Simulation summary

C14H10Bi4 (P-1, triclinic) by r2SCAN+D3(BJ) (remark: doubtful: the k-mesh, or the interpolation on it, may be too coarse) => density ρ 4.504 g cm⁻³, mean nearest-neighbour distance 1.295 angstrom, a 6.426 angstrom, b 7.881 angstrom, lattice parameter c 7.989 angstrom, average distance from the Bi site to its 2 nearest neighbors 2.546 angstrom
FePt3Ni12 (P4/mmm), at 8 GPa by DFT (PBEsol) => calculated energy gap 0.00 eV
B5PAs3Sb (R3m, rhombohedral), +1% (0001) biaxial strain by GFN1-xTB (tight binding) => hole effective mass (harmonic mean over directions) 0.190 m_e
MnRu2Ga (R-3m, rhombohedral), -0.75% (10-10) biaxial strain by hybrid DFT (HSE06) => average DOS within approximately ±0.4 eV of the Fermi level 0.477 states/eV per atom, largest single-site spin moment (m_max) 3.663 μB, strain energy per atom 2.078 meV atom⁻¹, mean in-plane stress σ∥ (positive = tensile) -3.423 GPa